Simulation summary

Task: estimate the r2SCAN meta-GGA result for trigonal ScGeIO6 in P312 (remark: doubtful: two programs disagree under PBEsol).
Answer: mean distance to the nearest neighbour 1.966 Å, lattice constant c 4.792 Å and mean distance from the Ge site to its 6 nearest neighbours 2.363 Å

Q: What does HSE06 hybrid DFT give for SbGaO3 in R3m (on the lattice of SbAlO3)?
A: The mean distance to the nearest neighbour is 1.890 Å and the mean distance from the Ga site to its 6 nearest neighbours is 1.948 Å.

Q: What does r2SCAN meta-GGA give for cubic W3Pt in Pm-3n (keeping the V3Pt lattice)?
A: The mean distance to the nearest neighbour is 2.462 Å and the mean distance from the W site to its 14 nearest neighbours is 2.780 Å.

Q: What does HSE06 hybrid DFT give for Li6PO5Br in F-43m (+1.5% biaxial strain in the (001) plane, other dimensions held)?
A: The mean distance to the nearest neighbour is 1.865 Å, the shortest distance from Li to its first shell of neighbours is 1.935 Å and the longest distance from Li to its first shell of neighbours is 1.990 Å.

Task: estimate the r2SCAN meta-GGA result for tetragonal W3Mo3Ni2 in P4mm (+1.5% shear, axes [001] and [110]).
Answer: mean distance to the nearest neighbour 2.705 Å, shortest distance from Ni to its first shell of neighbours 2.701 Å and longest distance from Ni to its first shell of neighbours 2.761 Å

Task: estimate the r2SCAN meta-GGA result for trigonal GeSi3 in P3m1 (keeping the SnSi3 lattice).
Answer: mean distance to the nearest neighbour 2.468 Å and mean distance from the Ge site to its 4 nearest neighbours 2.494 Å

Task: estimate the r2SCAN+D3(BJ) result for monoclinic GeSnS2Se2 in Cm (keeping the TiSnS2Se2 lattice).
Answer: mean distance to the nearest neighbour 2.517 Å and mean distance from the Ge site to its 6 nearest neighbours 2.516 Å

Task: estimate the r2SCAN+rVV10 result for hexagonal InBN2 in P-6m2 (keeping the GaBN2 lattice).
Answer: mean distance to the nearest neighbour 1.689 Å and mean distance from the In site to its 3 nearest neighbours 1.689 Å

Q: What does r2SCAN meta-GGA give for tetragonal TiTe3 in P4/mmm (keeping the SnTe3 lattice)?
A: The mean distance to the nearest neighbour is 3.166 Å and the mean distance from the Ti site to its 6 nearest neighbours is 3.186 Å.

Task: estimate the r2SCAN meta-GGA result for hexagonal Pt2Si3 in P63/mmc (+1% axial strain along [11-20] at fixed cross-section).
Answer: mean distance to the nearest neighbour 2.468 Å, shortest distance from Si to its first shell of neighbours 2.424 Å and longest distance from Si to its first shell of neighbours 2.755 Å

Q: What does r2SCAN meta-GGA give for tetragonal Sc3Rh2Pt in P4/mmm (-3% biaxial (001) strain at constant perpendicular cell length)?
A: The mean distance to the nearest neighbour is 2.741 Å, the shortest distance from Rh to its first shell of neighbours is 2.734 Å and the longest distance from Rh to its first shell of neighbours is 2.740 Å.

Q: What does DFT (PBEsol) give for rhombohedral Sc4RhCo2Hg in R-3m (+2.4% biaxial (0001) strain at constant perpendicular cell length)?
A: The mean distance to the nearest neighbour is 2.681 Å, the shortest distance from Hg to its first shell of neighbours is 2.890 Å and the longest distance from Hg to its first shell of neighbours is 3.297 Å.

Q: What does DFT (PBEsol) give for tetragonal Zr4WMn5 in P4/mmm (keeping the Ti4WMn5 lattice)?
A: The mean distance to the nearest neighbour is 2.535 Å and the mean distance from the Zr site to its 8 nearest neighbours is 2.567 Å.

Task: estimate the r2SCAN meta-GGA result for orthorhombic Y4SiGeSe2 in Cmmm (keeping the Y4SiGeTe2 lattice).
Answer: mean distance to the nearest neighbour 2.998 Å and mean distance from the Se site to its 6 nearest neighbours 3.013 Å

Q: What does DFT (PBEsol) give for Zn2Si2P3Sb in C2 (on the lattice of Zn2Si2As3Sb)?
A: The mean distance to the nearest neighbour is 2.392 Å and the mean distance from the P site to its 4 nearest neighbours is 2.404 Å.

Q: What does r2SCAN meta-GGA give for tetragonal YNi2P2 in P4/nmm (keeping the YIr2P2 lattice)?
A: The mean distance to the nearest neighbour is 2.511 Å and the mean distance from the Ni site to its first shell of neighbours is 2.369 Å.